hydroxylated ($\bar{1}$11) face of monoclinic-phase ZrO$_{2}$ bearing 4.5 bridging OH groups per square nanometer, surface Zr atom (bonded to 7 O, and to F of the adsorbate; 0.9 Å below the adsorbate-free surface's top heavy atom) beside reacted XeF2 (split into Xe (with no bond to the surface) and 2 × F (on Zr)), θ = 0.75 nm⁻² by HSE06 ΔSCF on r2SCAN+rVV10 geometries (remark: its lab check passed, but had no case like this; its calibration, in a metal, may not carry over; other products may be lower; less sure for a transition metal in a compound) -> Zr 3d5/2 core-electron binding energy (CEBE) from the adsorbate-free substrate's vacuum level on a scale anchored to one measured line 186.48 eV
OH-terminated amorphous SiO$_{2}$ (4.1 OH nm⁻²), Zr atom (in C11H24N3Zr; bonded to 3 N and 5 C, and to O of the surface) of reacted ZrCp(NMe2)3 (turned into C11H24N3Zr (with H from the slab, on O)), θ = 0.69 nm⁻² by r2SCAN ΔSCF on r2SCAN+rVV10 geometries (remark: its lab check passed, but had no case like this; one small patch, and a learned potential made the glass; the surface is metastable, as it has a lower form; its calibration, in a metal, may not carry over; other products may be lower; less sure for a transition metal in a compound) -> Zr 3d5/2 core-electron binding energy (CEBE) from the adsorbate-free substrate's vacuum level on a scale anchored to one measured line 185.95 eV